DFT-PBE run on Nb1 W2 (space group #65), (010) surface plane, 4.5 Å film finished: average DOS within approximately ±0.2 eV of the Fermi level = 1.109 states/eV per atom
DFT (r2SCAN) run on Al4 As5 Ga1 (space group #44), (100) surface plane, 8.1 Å film (remark: doubtful: it includes the strain energy of another functional's geometry) finished: γ_surf = 0.83 J/m2
SevenNet-l3i5 (machine-learned potential) run on Th2S3-type Ti2O3 (space group #62), (001) surface plane, 16.4 Å film finished: γ_surf = 1.58 J/m2
rVV10 run on Nb1 Sc1 Se4 (space group #10) finished: computed energy band gap = 0.00 eV